Simulation summary

With r2SCAN, we obtain for Fe8 V1 Zr3 [R3m, #160] an average energy of a set of vacancies of 2.27 eV.
Calculations on CaZn3 [Cmcm] with r2SCAN yield a cell volume per atom of 19.5 Å^3/atom.
With r2SCAN, we obtain for wurtz-stannite Cu2CdSiS4 a heat of formation of -0.65 eV/atom.
Calculations on S4 Sn1 Tl2 Zn1 [I-42m, #121] with r2SCAN+rVV10 yield a formation energy E_f of the most favorable swap defect between two different elements of 0.49 eV.
With r2SCAN, we obtain for Mn2 Nb1 Ni9 [P4/mmm, #123] a cell volume per atom of 11.5 Å^3/atom.
With r2SCAN, we obtain for Ir1 Ni1 Si1 [Pnma, #62] a crystal density of 12.80 g/cm³, a signed distance to the hull of all other phases (positive above) of 30 meV atom⁻¹, an atomization energy per atom of 6.03 eV/atom and a density of states at the Fermi level of 0.60 per eV per atom.
With r2SCAN, we obtain for the (0001) surface plane of D019 MoIr3 an energy of adsorption of H2O (r²SCAN meta-GGA) of -0.89 eV, an energy of adsorption of NH3 (r²SCAN meta-GGA) of -1.36 eV and a r2SCAN adsorption energy difference (H2O minus NH3) of 0.479 eV.
Calculations on Fe6AlGe [R-3m] with r2SCAN yield a crystal density of 7.52 g/cm³, a signed distance to the hull of all other phases (positive above) of 50 meV atom⁻¹, an atomization energy per atom of 4.51 eV/atom and a density of states at the Fermi level of 0.94 per eV per atom.
Calculations on N13 Sc21 [R3, #146] (spin polarization neglected) with r2SCAN yield a heat of formation of -1.62 eV/atom.
Calculations on Mo3 O8 Zn2 [P63mc, #186] with r2SCAN+U (on a learned potential's structures, which DFT didn't relax again where its forces were small, with any size correction from that potential's own relaxations) yield an Em (Cu_i, lowest-barrier path) of 0.983 eV.
With r2SCAN, we obtain for Gd5Ru2O12 [C2/m] a cell volume per atom of 13.6 Å^3/atom.
With BEEF-vdW, on RPBE's structures, we obtain for the (112) surface plane of β-strontium disilicide [I41/amd, #141] a BEEF-vdW hydrogen adsorption energy E_ads of -0.33 eV, a BEEF-vdW-computed energy of adsorption for CO of -0.43 eV and a BEEF-vdW adsorption energy difference E_ads(H) − E_ads(CO) of 0.10 eV.